Ag2ZnSiS4 in Pc, No. 7; r²SCAN shifted to the HSE06 gap; refractive index at long wavelengths: 2.36; electronic permittivity: 5.59; refractive index at 589 nm: 2.48; birefringence at long wavelengths: 0.048; birefringence at 589 nm: 0.055; Abbe number: 16
Rb4P3 in Cmcm, No. 63; r²SCAN+rVV10 shifted to the HSE06 gap; refractive index at long wavelengths: 2.60; electronic permittivity: 6.75; refractive index at 589 nm: 2.65; birefringence at long wavelengths: 0.597; birefringence at 589 nm: 1.648; onset of direct absorption at 1 per μm: 0.96 eV
Na3Y2BiSe6 in C2/m, No. 12; r²SCAN shifted to the HSE06 gap+SOC; refractive index at long wavelengths: 2.61; electronic permittivity: 6.79; refractive index at 589 nm: 2.90; birefringence at long wavelengths: 0.175; birefringence at 589 nm: 0.261; Abbe number: 4.9
Bi2Cu2HfO4S2 in I4/mmm, No. 139; r²SCAN shifted to the HSE06 gap+SOC; refractive index at long wavelengths: 3.07; electronic permittivity: 9.44; refractive index at 589 nm: 3.95; birefringence at long wavelengths: 0.033; birefringence at 589 nm: 0.359; onset of direct absorption at 1 per μm: 1.51 eV
NbPS6 in I41/acd; r²SCAN+rVV10 shifted to the HSE06 gap; refractive index at long wavelengths: 2.45; electronic permittivity: 6.02; refractive index at 589 nm: 2.78; birefringence at long wavelengths: 0.020; birefringence at 589 nm: 0.065; onset of direct absorption at 1 per μm: 1.69 eV
Fr2InBr5 in I4mm, No. 107; r²SCAN+rVV10 shifted to the HSE06 gap; refractive index at long wavelengths: 1.77; electronic permittivity: 3.13; refractive index at 589 nm: 1.81; birefringence at long wavelengths: 0.044; birefringence at 589 nm: 0.052; Abbe number: 26
K2LiRhBr6 in P-3m1; r²SCAN+rVV10 shifted to the HSE06 gap; refractive index at long wavelengths: 1.95; electronic permittivity: 3.78; refractive index at 589 nm: 2.03; birefringence at long wavelengths: 0.022; birefringence at 589 nm: 0.035; Abbe number: 13
Rb2ZnPdF6 in Fm-3m; r²SCAN shifted to the HSE06 gap; refractive index at long wavelengths: 1.61; electronic permittivity: 2.60; refractive index at 589 nm: 1.64; Abbe number: 25; onset of direct absorption at 1 per μm: 3.73 eV; calculated onset above band gap: 0.44 eV